Simulation summary

optB88-vdW gives intermetallic MgLaAg2Al (#119) a density of states within about 0.2 eV of the Fermi level of 0.805 states/eV per atom.

r2SCAN+D3(BJ)-ATM predicts that the francium rubidium tantalum oxide FrRb2TaO4 (#121) ((001) plane strained biaxially by +2%) has a lowest optical phonon at the zone centre (negative if imaginary) of 28.69 cm⁻¹, a mean electronic relative permittivity of 2.709, a long-wavelength refractive index (mean over directions) of 1.646 and a birefringence (extraordinary less ordinary index) of 0.007.